Within r2SCAN meta-GGA, CoIr (Pmma) is found to have a density ρ of 16.50 g cm⁻³, an energy above the lowest-energy combination of other phases of 39 meV atom⁻¹, an E_coh per atom of 5.89 eV atom⁻¹ and a density of states at the Fermi level of 0.94 per eV per atom.
Within r²SCAN+D4, V2W3O14 (P21/m) is found to have a density ρ of 5.92 g cm⁻³ and an energy above the lowest-energy combination of other phases of 16 meV atom⁻¹.
N3Sc2Ti2 (C2/m) was studied in r2SCAN meta-GGA, where its density ρ equals 4.54 g cm⁻³, its E_coh per atom equals 6.32 eV atom⁻¹ and its density of states at the Fermi level equals 0.424 per eV per atom.
As4BeCdGe2 (Pc) was studied in r2SCAN meta-GGA, where its density ρ equals 5.24 g cm⁻³, its energy above the lowest-energy combination of other phases equals 35 meV atom⁻¹ and its E_coh per atom equals 3.17 eV atom⁻¹.
Within r2SCAN meta-GGA, BeBi2O9Ta2 (Cc) is found to have a density ρ of 8.73 g cm⁻³, an energy above the lowest-energy combination of other phases of 82 meV atom⁻¹ and an E_coh per atom of 5.98 eV atom⁻¹.
Ag13Te (P3) was studied in r²SCAN+rVV10, where its density ρ equals 9.74 g cm⁻³, its energy above the lowest-energy combination of other phases equals 23 meV atom⁻¹, its E_coh per atom equals 3.12 eV atom⁻¹ and its density of states at the Fermi level equals 0.22 per eV per atom.
Within r²SCAN+rVV10, Ca3MgTe4 (R-3m) is found to have a density ρ of 4.47 g cm⁻³, an energy above the lowest-energy combination of other phases of 21 meV atom⁻¹ and an E_coh per atom of 3.99 eV atom⁻¹.
Within r2SCAN meta-GGA, LaO6TeY (P212121) is found to have a density ρ of 5.94 g cm⁻³, an energy above the lowest-energy combination of other phases of 35 meV atom⁻¹ and an E_coh per atom of 5.78 eV atom⁻¹.
Ga5GePt3 (P3m1) was studied in r2SCAN meta-GGA, where its density ρ equals 10.59 g cm⁻³, its energy above the lowest-energy combination of other phases equals 4 meV atom⁻¹, its E_coh per atom equals 4.48 eV atom⁻¹ and its density of states at the Fermi level equals 0.37 per eV per atom.
Ag3Al2O12V3 (Ia-3d) was studied in r²SCAN+rVV10, where its density ρ equals 5.28 g cm⁻³, its energy above the lowest-energy combination of other phases equals 31 meV atom⁻¹ and its E_coh per atom equals 5.52 eV atom⁻¹.
B2LaO6Y (R-3) was studied in r2SCAN meta-GGA, where its density ρ equals 4.45 g cm⁻³, its energy above the lowest-energy combination of other phases equals 39 meV atom⁻¹ and its E_coh per atom equals 7.04 eV atom⁻¹.
C3ScZr2 (C2/m) was studied in r2SCAN meta-GGA, where its density ρ equals 5.62 g cm⁻³, its energy above the lowest-energy combination of other phases equals 78 meV atom⁻¹, its E_coh per atom equals 7.16 eV atom⁻¹ and its density of states at the Fermi level equals 0.35 per eV per atom.
Within r²SCAN+rVV10, CuAu-ordered AlCuS2 is found to have a density ρ of 3.54 g cm⁻³, an energy above the lowest-energy combination of other phases of 12 meV atom⁻¹ and an E_coh per atom of 4.46 eV atom⁻¹. In experiments on AlCuS2 (chalcopyrite, I-42d), the density is 3.47 g/cm³.
Within r²SCAN+rVV10, Ag4Ba4Cs (Pmmn) is found to have a density ρ of 4.90 g cm⁻³, an energy above the lowest-energy combination of other phases of 28 meV atom⁻¹, an E_coh per atom of 2.67 eV atom⁻¹ and a density of states at the Fermi level of 0.74 per eV per atom.
Within r²SCAN+D4, HfSe6Zr2 (P-3m1) is found to have a density ρ of 5.94 g cm⁻³ and an energy above the lowest-energy combination of other phases of 1 meV atom⁻¹.
Mg2BiI (I-42d) was studied in r²SCAN+rVV10, where its density ρ equals 4.34 g cm⁻³, its energy above the lowest-energy combination of other phases equals 156 meV atom⁻¹ and its E_coh per atom equals 2.40 eV atom⁻¹.